Computed values

r²SCAN predicts that C at the Σ11 (332)[1-10] symmetric tilt grain boundary in bcc W (one solute atom per 0.94 nm²) (remark: not checked against measurements) has an EFS^seg (interstitial site in bulk W, solute unmoved by the cleavage, negative = binding) of -2.10 eV.